Within r²SCAN, an N vacancy with added 2 H near the interface of SiO2 on the polar faces of GaN (1.3 Å into the GaN from interface 1, the Ga face, (0001), of GaN against SiO2) (remark: one site in one model; the defect moves or rebonds away from this site; includes a wider rearrangement of the stack; an unsure charge correction; the passivant doesn't stay bonded at the defect; its depth differs with its charge; not checked against measurements) is found to have a binding energy (positive if bound) relative to 2 separate atoms of interstitial H 4.8 Å into the GaN (Fermi level at the VBM of GaN) of 0.64 eV.